alpha-Al2O3 (R-3c), Mn on Al's site, charge +1, spin 3/2, about C3 symmetry, nucleus: Mn with 6 O at 1.87 to 1.92 Å, part of the defect and with the most spin by HSE (remark: not checked against measurements) → quadrupole coupling eQVzz/h of ⁵⁵Mn 2.03 MHz, field-gradient asymmetry η 0.00